First-principles data

| compound | case | functional | remark | result |
|---|---|---|---|---|
| the reaction SiH3N(CH3)2* → SiH2N(CH3)2* + H* on Ni/Si-terminated NiSi(111) precovered with 2.6 Si per nm² | 1.16 nm² cell | harmonic transition-state theory on rev-vdW-DF2 | this method missed its lab check on clean surfaces' barriers; the saddle is mainly another motion than the bond's breaking; may be too fast, as any rise to the separated fragments isn't counted | log10 of the forward rate coefficient in s⁻¹ at 200 °C 8.4; log10 of the forward rate coefficient in s⁻¹ at 300 °C 9.1; log10 of the forward rate coefficient in s⁻¹ at 400 °C 9.6; log10 γ at 300 °C, γ = reaction probability per gas-surface collision -1.6 |
| reaction RhCp(CO)2* → RhCp(CO)* + CO* on Rh(111) precovered with 3.8 NH per nm² | A = 1.57 nm² | harmonic transition-state theory on rev-vdW-DF2 | this method missed its lab check on clean surfaces' barriers; may be too fast, as any rise to the separated fragments isn't counted | log10 of the forward rate coefficient in s⁻¹ at 200 °C 9.8; log10 of the forward rate coefficient in s⁻¹ at 300 °C 10.3; log10 of the forward rate coefficient in s⁻¹ at 400 °C 10.7; log10 γ (reaction probability per gas-phase collision with the surface, no blocking by the layer, 300 °C) 0.0 |
| cyclo[C(CH3)CH2CH2CH2CH2CH]* → cyclo[C(CH3)CH2CH2CH2CHCH]* + H* on Mo(110) | - | harmonic transition-state theory on r2SCAN+rVV10//rev-vdW-DF2 | the same calculation in rev-vdW-DF2 missed its lab check on barriers | log10 of the forward rate coefficient in s⁻¹ at 200 °C 12.4; log10 of the forward rate coefficient in s⁻¹ at 300 °C 12.6; log10 of the forward rate coefficient in s⁻¹ at 400 °C 12.7; 300 °C reverse rate constant per site at unit coverages, log10(k/s⁻¹) 6.0; log10 γ at 300 °C, γ = reaction probability per gas-surface collision 0.0 |
| scission of SiF2I* into SiF2* and I* on the (100) face of the δ phase of Ni2Si terminated by Ni (axes b < a < c) | - | harmonic transition-state theory on RPBE//rev-vdW-DF2 | a bond is so stretched that an adsorbate may be little more than its pieces | log10 of the forward rate coefficient in s⁻¹ at 200 °C 10.4; log10 of the forward rate coefficient in s⁻¹ at 300 °C 10.8; log10 of the forward rate coefficient in s⁻¹ at 400 °C 11.1 |
| reaction Ir(EtCp)(chd)* → Ir(cyclo[C(CHCH3)CHCHCHCH])(chd)* + H* on Ir(211) | chd: 1,3-cyclohexadiene | harmonic transition-state theory on r2SCAN+rVV10//rev-vdW-DF2 | the same calculation in rev-vdW-DF2 missed its lab check on barriers; the saddle is mainly another motion than the bond's breaking | log10 of the forward rate coefficient in s⁻¹ at 200 °C 9.9; log10 of the forward rate coefficient in s⁻¹ at 300 °C 10.3; log10 of the forward rate coefficient in s⁻¹ at 400 °C 10.6; 300 °C reverse rate constant per site at unit coverages, log10(k/s⁻¹) -2.1; log10 γ at 300 °C, γ = reaction probability per gas-surface collision 0.0 |
| H loss from CH3C* to give CH2C* and H* on the N-terminated (10-11) facet of epsilon-TaN | - | harmonic transition-state theory on rev-vdW-DF2 | this method missed its lab check on barriers; the barrier may be too low, as DFT didn't follow the whole path; the saddle is mainly another motion than the bond's breaking | log10 of the forward rate coefficient in s⁻¹ at 200 °C 4.9; log10 of the forward rate coefficient in s⁻¹ at 300 °C 6.2; log10 of the forward rate coefficient in s⁻¹ at 400 °C 7.2; 300 °C reverse rate constant per site at unit coverages, log10(k/s⁻¹) 2.5 |
| the reaction AlHI* → AlH* + I* on Cu(111) | - | harmonic transition-state theory on RPBE//rev-vdW-DF2 | an adsorbate has partly split | log10 of the forward rate coefficient in s⁻¹ at 200 °C 12.0; log10 of the forward rate coefficient in s⁻¹ at 300 °C 12.1; log10 of the forward rate coefficient in s⁻¹ at 400 °C 12.1 |
| decomposition IrF3* → IrF2* + F* over Si-terminated IrSi(011), indexed with b < a < c | - | harmonic transition-state theory on r2SCAN+rVV10//rev-vdW-DF2 | the same calculation in rev-vdW-DF2 missed its lab check on barriers; further bonds break past the saddle | log10 of the forward rate coefficient in s⁻¹ at 200 °C 11.1; log10 of the forward rate coefficient in s⁻¹ at 300 °C 11.5; log10 of the forward rate coefficient in s⁻¹ at 400 °C 11.8; 300 °C reverse rate constant per site at unit coverages, log10(k/s⁻¹) 2.0 |
| the reaction Co(iPr-amd)2* + H* → Co(iPr-amd)* + HiPr-amd* on Si-terminated CoSi2(111) | HiPr-amd: N,N'-diisopropylacetamidine, iPr-amd: N,N'-diisopropylacetamidinate | harmonic transition-state theory on optB88-vdW//rev-vdW-DF2 | the same calculation in rev-vdW-DF2 missed its lab check on barriers; the path may rise further; the barrier may be far too high, as the path may not begin at the reactant's lowest pose; only an estimate, as no saddle converged | common logarithm of the rate constant of the forward reaction in s⁻¹ per site, at 200 °C and unit coverages 0.9; common logarithm of the rate constant of the forward reaction in s⁻¹ per site, at 300 °C and unit coverages 3.3; common logarithm of the rate constant of the forward reaction in s⁻¹ per site, at 400 °C and unit coverages 4.9; 300 °C reverse rate constant per site at unit coverages, log10(k/s⁻¹) -17.0 |
| the reaction Ru(PF3)5* → Ru(PF3)4* + PF3* on Ru(0001) | - | harmonic transition-state theory on RPBE//rev-vdW-DF2 | the saddle is mainly another motion than the bond's breaking; the reactant is unbound in this method, so this means little | log10 of the forward rate coefficient in s⁻¹ at 200 °C -6.1; log10 of the forward rate coefficient in s⁻¹ at 300 °C -3.1; log10 of the forward rate coefficient in s⁻¹ at 400 °C -1.0 |
| reaction Ir(Me-amd)* + H* → Ir* + HMe-amd* on Al/Ir-terminated IrAl(110) | HMe-amd: N,N'-dimethylacetamidine, Me-amd: N,N'-dimethylacetamidinate | harmonic transition-state theory on rev-vdW-DF2 | this method missed its lab check on barriers | common logarithm of the rate constant of the forward reaction in s⁻¹ per site, at 200 °C and unit coverages -2.9; common logarithm of the rate constant of the forward reaction in s⁻¹ per site, at 300 °C and unit coverages -0.5; common logarithm of the rate constant of the forward reaction in s⁻¹ per site, at 400 °C and unit coverages 1.2; 300 °C reverse rate constant per site at unit coverages, log10(k/s⁻¹) 9.5 |
| reaction Al(dmap)(CH3)* → Al(dmap)* + CH3* on Al/Ni-terminated NiAl(110) | dmap: 1-dimethylamino-2-propoxide | harmonic transition-state theory on r2SCAN+rVV10//rev-vdW-DF2 | the same calculation in rev-vdW-DF2 missed its lab check on barriers | log10 of the forward rate coefficient in s⁻¹ at 200 °C 0.6; log10 of the forward rate coefficient in s⁻¹ at 300 °C 2.8; log10 of the forward rate coefficient in s⁻¹ at 400 °C 4.4; 300 °C reverse rate constant per site at unit coverages, log10(k/s⁻¹) 8.1 |